1. orthorhombic HfTi2AlN (Cmcm), neutral titanium-site vacancy, 30-atom cell, from the pure elements: PBEsol energy of formation 3.64 eV
2. trigonal Ga5AlN2As4 (P3m1), neutral arsenic-site vacancy (site 3 of 4), 48-atom cell, from the pure elements: LDA (remark: doubtful: it includes the strain energy of another functional's geometry) energy of formation 2.65 eV
3. K2CaSnO4 (P2/m), neutral Sn vacancy, 32-atom cell, from the pure elements: PBEsol energy of formation 10.25 eV
4. hexagonal Ta5C2N3 (P-6m2), neutral nitrogen-site vacancy (site 2 of 2), 40-atom cell, from the pure elements: PBEsol energy of formation 4.67 eV
5. monoclinic Ga6As5Sb (Pm), neutral gallium-site vacancy (site 6 of 6), 48-atom cell, from the pure elements: PBEsol (remark: doubtful) energy of formation 2.51 eV
6. Sc2InAlN4 (Cmmm), neutral Al-on-In antisite, 48-atom cell, from the pure elements: r2SCAN energy of formation -2.35 eV
7. trigonal PdS (P-3m1), neutral palladium-site vacancy, under +2% of biaxial strain in the (0001) plane, 36-atom cell, Pd-rich: MACE-MPA-0 (machine-learned potential) energy of formation -0.13 eV
8. monoclinic WMo3P6As2 (Cm), neutral antisite tungsten on the arsenic sublattice (next to 3 Mo and 1 P), 36-atom cell, from the pure elements: PBEsol energy of formation 3.52 eV
9. trigonal Mg3Cd3S2Se4 (P3m1), neutral selenium interstitial, 36-atom cell, from the pure elements: rMS-RPBEl (remark: doubtful: it includes the strain energy of another functional's geometry) energy of formation 1.75 eV
10. orthorhombic SrAgIn2 (Cmcm), neutral strontium-site vacancy, 32-atom cell, from the pure elements: r2SCAN energy of formation 2.37 eV
11. tetragonal La2Pt4AuSn3 (P-4m2), neutral platinum-site vacancy (site 1 of 3), 30-atom cell, from the pure elements: r2SCAN (remark: doubtful: it includes the strain energy of another functional's geometry) energy of formation 0.61 eV
12. trigonal In3PSb2 (P-3m1), neutral antisite phosphorus on the antimony sublattice, 24-atom cell, from the pure elements: MS-PBEl (remark: doubtful: it includes the strain energy of another functional's geometry) energy of formation 0.30 eV
13. orthorhombic SrAg5Se4 (Immm), neutral silver-site vacancy (4-fold site), 30-atom cell, from the pure elements: MACE-MPA-0 (machine-learned potential) energy of formation 0.87 eV
14. Ga2Al6As5Sb3 (Cm), neutral Ga vacancy (next to 2 As and 2 Sb), 32-atom cell, from the pure elements: PET-OMat-S (machine-learned potential) energy of formation 2.57 eV
15. monoclinic In2BiSbTe4 (P2/m), neutral antisite indium on the bismuth sublattice, 32-atom cell, from the pure elements: SOGGA (remark: doubtful) energy of formation -0.22 eV
16. rhombohedral Ge11Si (R3), neutral silicon interstitial, 48-atom cell, Si-rich: GAM (remark: doubtful: it includes the strain energy of another functional's geometry) energy of formation 3.65 eV
17. tetragonal MgHgTe2 (P-4m2), neutral mercury-site vacancy, 32-atom cell, from the pure elements: AM05 (remark: doubtful: it includes the strain energy of another functional's geometry) energy of formation 2.10 eV
18. Ti4SiC2Sb (P-6m2), neutral Sb-on-Ti antisite (site 1 of 2), 32-atom cell, from the pure elements: BEEF-vdW energy of formation 5.01 eV
19. cubic ZrAuZn2 (F-43m), neutral zinc-site vacancy (next to 4 Zn and 4 Zr), 32-atom cell, from the pure elements: r2SCAN energy of formation -0.09 eV
20. trigonal HfTiN (P3m1), neutral antisite titanium on the hafnium sublattice, 27-atom cell, from the pure elements: PBEsol energy of formation -0.16 eV
21. monoclinic InGa3Al2Sb6 (C2), neutral gallium-site vacancy (site 2 of 3), 36-atom cell, from the pure elements: PBEsol energy of formation 2.10 eV
22. trigonal Cs2PdTeO6 (P-3m1), neutral krypton at an interstitial site, 30-atom cell, from the pure elements: r2SCAN energy of formation 2.21 eV
23. tetragonal IrAgCu6 (P4/mmm), neutral copper-site vacancy (next to 2 Ag, 8 Cu and 2 Ir), 32-atom cell, from the pure elements: HSE06 (remark: doubtful: it includes the strain energy of another functional's geometry) energy of formation 1.28 eV
24. monoclinic MgPb4Se5 (C2/m), neutral antisite selenium on the lead sublattice (site 1 of 2), 30-atom cell, from the pure elements: HSE06 energy of formation 2.36 eV
25. hexagonal Bi3Se3O (P6_3/m), neutral bismuth-site vacancy, 28-atom cell, from the pure elements: PBEsol (remark: doubtful) energy of formation 0.23 eV
26. rhombohedral Hf3Rh4In (R-3m), neutral antisite hafnium on the rhodium sublattice (8-fold site), 32-atom cell, from the pure elements: r2SCAN+rVV10 (remark: doubtful: it includes the strain energy of another functional's geometry) energy of formation 2.83 eV
27. orthorhombic Ba3Ti2PbO9 (Amm2), neutral titanium-site vacancy, 30-atom cell, from the pure elements: MACE-MPA-0 (machine-learned potential) energy of formation 13.68 eV
28. orthorhombic Sc4Ga3Ge (Pmm2), neutral antisite germanium on the scandium sublattice (next to 6 Ga and 1 Ge), 32-atom cell, from the pure elements: SOGGA11 (remark: doubtful: it includes the strain energy of another functional's geometry) energy of formation 2.15 eV
29. Ca3Ag8Ga (Cm), neutral Ca vacancy (next to 12 Ag, 3 Ca and 1 Ga), 36-atom cell, from the pure elements: PBEsol energy of formation 1.71 eV
30. monoclinic TiSn3S4Se4 (Pm), neutral sulfur interstitial, 24-atom cell, from the pure elements: N12 (remark: doubtful: it includes the strain energy of another functional's geometry) energy of formation 0.49 eV
31. cubic MgRuNiGa (F-43m), neutral antisite magnesium on the gallium sublattice, 32-atom cell, from the pure elements: MACE-MPA-0 (machine-learned potential) energy of formation 1.04 eV
32. monoclinic Ag6Zn6Sn (C2/m), neutral antisite tin on the zinc sublattice (site 2 of 2), 26-atom cell, from the pure elements: HSE06 (remark: doubtful: it includes the strain energy of another functional's geometry) energy of formation 1.00 eV